Compound, Space group, Case, Theory, Remark, Result
Ba4AgAu2Bi, R-3m, -, PET-OMat-S (machine-learned potential), -, V/N 36 Å3/atom
TiVN2, R-3m, -2.25% biaxial strain in the (0001) plane, LDA, -, average DOS within approximately ±0.2 eV of the Fermi level 0.600 states/eV per atom
magnesium tin nitride, "Cm, monoclinic", -, TASK, -, average electron effective mass 0.20 m₀
AgCrTe2, "R-3m, rhombohedral", -, PBEsol, -, average DOS within approximately ±0.2 eV of the Fermi level 0.184 states/eV per atom; mean carrier speed at the Fermi energy 3.192 10⁵ m/s; spin polarization P close to the Fermi level 57.20 %; Hill shear modulus 10.60 GPa; isotropic Young's modulus in the Voigt–Reuss–Hill (VRH) scheme 29.63 GPa; elastic stiffness constant C11 54.32 GPa
Zr3Se, "Cmcm, orthorhombic", -, vdW-DF-cx, -, V/N 20 Å3/atom
Pb4CdTe5, I4/mmm, -2% biaxial strain in the (001) plane, HSE06, -, calculated electronic band gap 0.6 eV
Au3In2, "Fddd, orthorhombic", -, rSCAN, doubtful: it includes the strain energy of another functional's geometry, relative energy vs. the P-3m1 polymorph 72.32 meV per atom
TaP, Cmcm, -, HSE06, -, average DOS within approximately ±0.2 eV of the Fermi level 0.333 states/eV per atom; mean carrier speed at the Fermi energy 6.558 10⁵ m/s
MoRu2Ni, "P4/mmm, tetragonal", -, PBEsol, without LO-TO splitting, maximum zone-center phonon frequency (no LO-TO splitting) 223 cm^-1
Ag3RuF7, "Cm, monoclinic", -, revPBE0, -, net magnetization 0.2 μB per atom
SrLa2NbO6, "R-3, rhombohedral", -, SevenNet-l3i5 (machine-learned potential), -, bulk elastic modulus 78 GPa
PbSnZnSe3, "I4mm, tetragonal", -, r2SCAN, -, lattice parameter a 4.249 Å; lattice constant c 17.45 Å; density 6.622 g/cm3; mean nearest-neighbour distance 2.594 Å
ScHfAu4Si2, Amm2, -, r2SCAN+rVV10, -, average DOS within approximately ±0.2 eV of the Fermi level 0.264 states/eV per atom
Cr3Rh7, "C2/m, monoclinic", -, PBEsol, not the ground state, V/N 13 Å3/atom
ZrWS3Se, Pm, +3% uniaxial strain along [001], GFN1-xTB (tight binding), doubtful: it relaxed to a cell whose proportions differ from the given one's by over 8%, V/N 20 Å3/atom
Li2YScTe4, "Imma, orthorhombic", -, BLYP, doubtful: it includes the strain energy of another functional's geometry, heat of formation -1.3 eV per atom
AlCo3, R-3m, -, PBEsol+DMFT, -, largest long-lived d-shell local moment in the paramagnetic state 0.633 μB; largest instantaneous d-electron local moment 1.531 μB; QP mass enhancement 2.044
Cu2ZnGaTe4, "Fmm2, orthorhombic", -, r2SCAN, -, lattice parameter a 8.437 Å; cell parameter along the b axis 8.441 Å; lattice constant c 12.11 Å; density 5.949 g/cm3; mean nearest-neighbour distance 2.577 Å
Sb2Al5P4As3, R3m, -, r2SCAN, -, V/N 24 Å3/atom
TaW2Pt, "Fm-3m, cubic", -, PBEsol, -, calculated electronic band gap 0.0 eV
La2Au6In, "Fm-3m, cubic", -, MS2, doubtful: it includes the strain energy of another functional's geometry, heat of formation -0.5 eV per atom
lanthanum tantalate, "I4_1/a, tetragonal", -, optB88-vdW, -, calculated smallest direct gap 4.700 eV
KMg2BO3F2, R32, -, r2SCAN+D3(BJ), -, calculated electronic band gap 5.0 eV
Mg4Ti4FeRu3Ni4, "P-43m, cubic", -, PET-OMat-S (machine-learned potential), -, heat of formation -0.3 eV per atom